Crystal, System, Theory, Remark, C_Q(¹⁷O) [MHz]
amorphous InGaZnO4 of low density (5.53 g/cm³), "O atom (bonded to 1 In, 1 Ga and 1 Zn at 1.82 to 2.16 Å), defect-free, quenched sample 7", HSE06 on r2SCAN geometries, such values missed their lab check; a learned potential made the glass, 5.59